DFT results

formula & space group & functional & electron band mass [mₑ] \\
\hline
GeTe$_3$I$_2$ & P-3m1, no. 164 & r2SCAN meta-GGA & 0.25 \\
ZnIn$_4$SeS$_4$ & R3m, no. 160 & r2SCAN+rVV10 & 0.20 \\
CuCrS$_2$ & R3m, no. 160 & r2SCAN+rVV10 & 2.29 \\
LiMn$_2$CuAs$_2$ & P4$_2$/nmc, no. 137 & r2SCAN meta-GGA & 1.23 \\